Task: estimate the optB88-vdW on rev-vdW-DF2 geometries result for an ordered monolayer of the phosphonic acid C12H27O3P (R-PO(OH)2 → RPO3* + H2, R = dodecyl) on unmodified copper (111) (packing density 4.55 molecules/nm², 1 per supercell) (remark: not checked against measurements).
Answer: grafting energy per molecule from the vapour onto the ungrafted surface (favourable when negative) -2.16 eV